Simulation summary

| Compound | Symmetry | Case | Functional | Remark | Specific surface energy [J/m²] |
|---|---|---|---|---|---|
| Nb7Ir6 | R-3m | (10-11) surface, 13.4 Å film | PET-OMAD-S (machine-learned potential) | - | 2.69 |
| (001) BaAs2P surface | C2/m | film thickness 9.0 Å | r2SCAN | - | 0.56 |
| (100) Zn2SrGe2 surface | P4/nmm | film thickness 8.7 Å | HSE12s | doubtful: it includes the strain energy of another functional's geometry | 0.75 |
| (100) Al2InNP2 surface | Imm2 | film thickness 7.5 Å | LDA | doubtful: it includes the strain energy of another functional's geometry | 1.06 |
| (010) GaPd2Sr2 surface | C2/c | film thickness 11.9 Å | r2SCAN | - | 0.89 |
| (001) Ru2Cr surface | C2/m | film thickness 18.1 Å | LDA | doubtful: it includes the strain energy of another functional's geometry | 3.77 |
| (110) SnAg4Au4 surface | I4/mmm | film thickness 12.6 Å | r2SCAN | - | 1.10 |
| (110) CdPo surface | F-43m | film thickness 7.1 Å | PET-MAD-S 1.6 (machine-learned potential) | - | 0.30 |
| (11-20) TlRuTeO6 surface | P312 | film thickness 7.9 Å | HSE06 | doubtful: it includes the strain energy of another functional's geometry | 0.60 |
| (110) RhNb surface | Pmma | film thickness 5.1 Å | HSEsol | doubtful: it includes the strain energy of another functional's geometry | 2.75 |
| (001) Rh5NbZr6 surface | Immm | film thickness 13.7 Å | r2SCAN+SOC | doubtful: it includes the strain energy of another functional's geometry | 1.63 |
| (100) Zn2Ca2Sr surface | Cmmm | film thickness 4.4 Å | PBEsol | - | 0.65 |
| CsSnFBr2 | P21/m | (010) surface, 10.9 Å film | r2SCAN | - | 0.21 |
| (11-20) Hf2MgC surface | R-3m | film thickness 4.9 Å | TM | doubtful: it includes the strain energy of another functional's geometry | 2.41 |
| (110) Ni2PdTi3 surface | P4/mmm | film thickness 7.9 Å | vdW-DF2 | doubtful: it includes the strain energy of another functional's geometry | 1.42 |
| (101) IrHf4As surface | P4/mcc | film thickness 8.4 Å | PET-OMat-S (machine-learned potential) | - | 1.59 |